Computed values

When TaNS (#12) is calculated with r2SCAN, the mean bond length between the S site and its 2 nearest neighbours is 2.531 Å.

We ran PBEsol on TaVS5 (#12) and found that its mean bond length between the S site and its 2 nearest neighbours is 2.266 Å.